Computed values

ZrSi5N8 (space group I-4, tetragonal), neutral O interstitial (O_{i}), cell size N_atoms = 28 | GFN1-xTB (tight binding) | calculated largest energy gap near the Fermi level 1.741 eV | calculated HOMO-LUMO energy gap ΔE_HL 1.741 eV
Co5NiP3 (space group Amm2, orthorhombic) | LAK (remark: doubtful: it includes the strain energy of another functional's geometry) | mixing energy relative to Ni2P and Co2P in the P-62m structure 2.954 meV atom⁻¹
WSSe (space group P-3m1, trigonal), neutral W vacancy (V_{W}), cell size N_atoms = 24 | r2SCAN meta-GGA (remark: doubtful: the moment doesn't fit the electron count, so bands are partly filled on this k-mesh) | net spin magnetization integrated over the cell 1.125 Bohr magnetons | largest on-site spin moment 0.173 Bohr magnetons
PbSeO3 (space group P21/m), sheet, 2 layers | HSE06@PBE | CBM depth below vacuum 2.5 eV
CaHfNi2C2 (space group P-4m2, tetragonal), neutral Hf vacancy (V_{Hf}), cell size N_atoms = 24 | DFT-LDA | mean outward displacement of first-shell atoms from the defect site 0.023 angstrom | maximum displacement of a host atom from its unrelaxed position 0.118 angstrom
GeSiO4 (space group P-421m, tetragonal), Al-on-Ge substitution (Al_{Ge}), on 1 of 4 sublattice sites | DFT (PBEsol) | a-axis length 4.297 angstrom | cell length c 5.571 angstrom | mean dopant–neighbour distance over the 6 closest atoms 1.883 angstrom | per-atom volume change ΔV/V_0 -0.508 %
GaScAl2B2N6 (space group Cm) | DFT (PBE) | calculated bandgap energy 2.7 eV
Mg3F2Br4 (space group I4/mmm), I substituting for Br, 1 in 16 | MACE-MPA-0 (machine-learned potential) | substitution energy E_sub 0.8 eV
Ag3Cu3Sn2 (space group Pmm2, orthorhombic), Au-on-Ag substitution (Au_{Ag}) (site 1 of 2), doped with 16.7% gold | DFT (PBE) | a-axis length 4.531 angstrom | lattice parameter b 5.909 angstrom | cell length c 5.135 angstrom | mean dopant–neighbour distance over the 12 closest atoms 2.932 angstrom | per-atom volume change ΔV/V_0 0.142 %
HfZr2TiSi4 (space group Pm), neutral Hf vacancy, 32-atom cell, from the pure elements | r2SCAN meta-GGA | E_form 3.7 eV
Zn4S3Se (space group Pmm2, orthorhombic) | PET-OMat-S (machine-learned potential) | average volume per atom 21 Å³ per atom
YSi2 (space group P6/mmm), Ge substituting for Si, 6.25% Ge | DFT (PBEsol) | a-axis length 4.096 angstrom | cell length c 3.875 angstrom | mean dopant–neighbour distance over the 3 closest atoms 2.427 angstrom | per-atom volume change ΔV/V_0 0.783 %